Computed values

amorphous Ga-Zn-O with Ga:Zn = 5:1, Zn atom (bonded to 5 O; to 4 O without the defect; 3.13 Å from the defect) at interstitial H (charge -1; as H on metal; nearest metals Zn at 1.7 Å, Ga at 1.7 Å, Zn at 3.1 Å, Ga at 3.2 Å and Zn at 3.2 Å) / LAK on r²SCAN geometries (remark: such values missed their lab check; a learned potential made the glass; usually not the lowest form at this charge; includes a lasting rearrangement of the glass) / quadrupole coupling C_Q of ⁶⁷Zn 24.0 MHz